First-principles data

| Crystal | Space group | Theory | Result |
|---|---|---|---|
| La4SnBiSe2 | P2/m, #10 | r2SCAN+rVV10 | NN La–Se separation 3.12 angstrom; NN La–Sn separation 3.19 angstrom; NN La–Bi separation 3.23 angstrom |
| Mg3HfRh4 | R-3m, #166 | r2SCAN meta-GGA | NN Mg–Rh separation 2.66 angstrom; NN Hf–Rh separation 2.67 angstrom |